When monoclinic AgSnAsSe3 [P21/m] is calculated with r2SCAN+rVV10, the shear elastic modulus is 18.2 GPa, the modulus of elasticity in tension is 45.9 GPa, the Poisson ratio is 0.26, the ρ is 6.19 g/cm³, the modulus of hydrostatic compression is 24.6 GPa and the universal anisotropy factor A_U is 3.1.
When orthorhombic Na2FeO4 [Cmcm] is calculated with r2SCAN+U, the K_0 is 45 GPa.
We ran r2SCAN+rVV10 on AuGeTe2 [Pmm2] and found that its occupation n_5d per Au atom is 9.6, its Au 5d-band center vs. E_F (occupied states) is -4.47 eV, its occupation n_4s per Ge atom is 1.8, its Ge 4s-band center vs. E_F (occupied states) is -7.92 eV, its occupation n_4p per Ge atom is 2.3 and its occupation n_5s per Te atom is 1.8.
We ran r²SCAN on YScAgAu [F-43m] and found that its occupation n_5d per Au atom is 9.6 and its Au 5d-band center vs. E_F (occupied states) is -5.07 eV.